r2SCAN meta-GGA run on CoTi3S6 (space group P-31c) finished: magnetization M = 0.00 μB/atom; vs experiment: CoTi3S6 (phase not stated): saturation moment per atom 0.05 μB (saturation moment, per intercalated metal atom)
r2SCAN+rVV10 run on Ni2MnTe3 (space group P21/m) finished: magnetization M = 0.42 μB/atom
r2SCAN meta-GGA run on Ti4AuGaC2 (space group P-6m2) finished: magnetization M = 0.05 μB/atom
r2SCAN meta-GGA run on NiRhCu (space group P2_1/m) finished: magnetization M = 0.45 μB/atom
r2SCAN meta-GGA run on HfCrIn5 (space group P4/mmm) finished: magnetization M = 0.00 μB/atom
r2SCAN meta-GGA run on Co4Rh5 (space group I4/mmm) finished: magnetization M = 1.37 μB/atom
r2SCAN meta-GGA run on Bi4(BO3)4(O2) (space group P-1) finished: magnetization M = 0.05 μB/atom
r2SCAN meta-GGA run on Li3Ag3CuF8 (space group C2/m) finished: magnetization M = 0.00 μB/atom
r2SCAN meta-GGA run on Ni2RhPt (space group P4/mmm) finished: magnetization M = 0.78 μB/atom
r2SCAN+U run on Cu2FeF9 (space group P-3m1) finished: magnetization M = 0.00 μB/atom
r2SCAN+rVV10 run on Pu2H2I3Br (space group P3m1) finished: magnetization M = 0.00 μB/atom
r2SCAN+rVV10 run on Gd2Cl3 (space group C2/m) finished: magnetization M = 0.00 μB/atom